Simulation summary

* atomic F adsorbed on bare α-Al2O3(1-102), coverage 0.82 per nm²: r²SCAN+rVV10 (remark: the gap nearly closes, so it's sensitive to the cell and method) deformation energy of the substrate 1.46 eV, interaction energy of the strained adsorbate and surface in the distortion/interaction analysis -4.38 eV, adsorption energy contribution from nonlocal vdW correlation -0.06 eV, ΔE_ZPE on adsorption 0.06 eV, highest harmonic wavenumber of the adsorbate 790 cm^-1
* gas-phase dissociative ionization e⁻ + AlMe(OSiH3) → Al(OSiH3)⁺ + CH3 + 2 e⁻: ωB97M-V//ωB97X-D3(BJ) (remark: not checked against measurements) thermochemical threshold at 0 K 10.24 eV
* SiO₂/Si(001), O atom (bonded to 2 Si at 1.62 Å with an angle of 132°; 3.8 Å from the defect's centre; 3.0 Å into the amorphous SiO2 from the interface) at a Si dangling bond (backed by three Si, a model of the Pb1 centre) with added Cl (charge 0; at the interface) in a stack: r²SCAN ΔSCF on HSE06 geometries (remark: atoms' shifts narrowly missed their lab check; one small model of the interface) O 1s binding energy shift with respect to the same atom without the defect -0.14 eV
* F on Se's site in free-standing monolayer 1T-PtSe2: hybrid DFT (HSE06) (remark: such values missed their lab check) trap level E_t − E_v (1+/0) 0.74 eV, trap depth E_c − E_t (1+/0) 1.24 eV, (+1/0) transition level referenced to vacuum -5.40 eV, trap level E_t − E_v (0/1−) 1.70 eV, trap depth E_c − E_t (0/1−) 0.28 eV, (0/-1) transition level referenced to vacuum -4.44 eV
* clean TiN(100) slab, O atom (bonded to C, and to Ti of the surface; O-C 1.23 Å, O-surface Ti 2.13 Å) of intact adsorbed tricarbonyl(1,3-cyclohexadiene)ruthenium, 0.86 nm⁻² coverage: r²SCAN ΔSCF on r²SCAN+rVV10 geometries (remark: its lab check passed, but had no case like this) O 1s binding energy (referenced to the Fermi level, calibrated to one measured line) 531.97 eV
* initially bare Si0.5Ge0.5(100), with buckled dimers (p(2×2)), after adsorbing 9.8 F per nm², surface area of 1.23 nm² per cell: RPBE//r²SCAN+rVV10 (remark: a rebuilt layer, which a real surface needn't reach; one random arrangement of the alloy; r2SCAN+rVV10 missed its lab check on level shifts) vacuum level shift relative to the unmodified surface, referenced to the electrostatic potential deep in the slab 0.90 eV
* fully strained (unrelaxed in-plane) epitaxial Al layer on Rh(110), 2-ML overlayer: r²SCAN+rVV10 (remark: the slab's magnetism may be an artefact) work function (WF) 4.50 eV, d_min between first-ML atoms and substrate Rh 2.54 Å, QTAIM (Bader) charge per atom of the first layer 1.72 e, unsigned Hirshfeld spin moment per atom in the outermost layer 0.00 μB
* interstitial O in amorphous InGaZnO4 of low density (4.75 g/cm³), at a site where it rests at charge 0 as a peroxide ion, with O bonded to Zn at 1.92 Å, In at 2.20 Å, and O bonded to In at 2.14 Å, In at 2.31 Å, Fermi level at the conduction band minimum, against ½O2: hybrid DFT (HSE06) (remark: a learned potential made the glass; not checked against measurements, and a related check on crystals missed; one site in one model) defect formation energy E^f[X^q] for q = -2 -0.78 eV
* aqueous cleavage of the Ge-O bond of GeH2(GeH3)-OH (a cluster model of germanium) by HF with H3O⁺, 3 additional explicit water molecules, 1 M preassociated etchant, associative pathway: LC-ωPBE-D3(BJ)/SMD//B3LYP-D4 (remark: this method missed its lab check; rough, as its top isn't a saddle) effective activation Gibbs energy at 25 °C (maximum rise above the lowest preceding minimum, reactants included) 16.5 kJ mol⁻¹, decadic logarithm of the Eyring–Polanyi rate per bond in s⁻¹ at 25 °C with the pre-formed etchant complex at 1 mol dm⁻³ 9.9
* intermediate in the gas-phase formation of WClF₅ and BCl₂F from WF₆ and BCl₃ via ligand exchange, in the singlet state, with the new bonds and those yet to be cleaved: PBE0-D3(BJ)//ωB97X-D3(BJ) (remark: not checked against measurements) H(298 K) − ΣH(free reactants, 298 K) 60.7 kJ mol⁻¹
* amorphous HfO2 with 6.7 OH per nm², tricarbonyl(1,3-cyclohexadiene)ruthenium adsorbed, 1.19 nm² cell, gas at 10 Pa: transition-state theory on r²SCAN+rVV10 (remark: not checked against measurements; one patch of a glass that a learned potential made) log10 of the equilibrium fractional coverage by the intact molecule at 250 °C, ignoring reactions -4.7
* gas-phase reaction Ag(dmp) → Ag + dmp, dmp: 3-dimethylaminopropyl: a collision-limit estimate on ωB97M-V//PBE0-D3(BJ) (remark: not checked against measurements) log10 of the upper-bound first-order rate constant (s⁻¹) in the high-pressure limit at 200 °C -2.6, log10 of the upper-bound first-order rate constant (s⁻¹) in the high-pressure limit at 300 °C 0.9, log10 of the upper-bound first-order rate constant (s⁻¹) in the high-pressure limit at 400 °C 3.3
* the gas-phase dissociative electron attachment e⁻ + Si(O)H(OH) → SiH(OH)⁻ + O: PBE0-D3(BJ)//ωB97X-D3(BJ) (remark: not checked against measurements) thermochemical threshold at 0 K 5.71 eV
* adsorbate-free W (110) facet, C atom (bonded to 3 H and N; one of 2 alike) of intact adsorbed 1,3-dimethylimidazol-2-ylidene, 0.88 nm⁻² coverage: r²SCAN ΔSCF on r²SCAN+rVV10 geometries (remark: its lab check passed, but had no case like this) C 1s binding energy (referenced to the Fermi level, calibrated to one measured line) 286.09 eV
* entrance-channel complex of the gas-phase IrCl₃ + Si₂H₆ → IrHCl₂ + SiH₃SiH₂Cl exchange reaction, S = 1: PW6B95-D3(BJ)//ωB97X-D3(BJ) (remark: not checked against measurements; a run didn't converge; strong spin-orbit coupling is left out) H(298 K) − ΣH(free reactants, 298 K) -128.7 kJ mol⁻¹
* thin melt-quenched SiC liner on CsCl-type NiAl(110), 43×10¹⁴ atoms/cm² in the layer, 2-sample average, 93 Å² lateral cell: DFT (r2SCAN) (remark: not checked against measurements; a learned potential made the layer) k∥-conserving fraction of electron reflection 0.23, fraction of electron reflection that is interband 0.14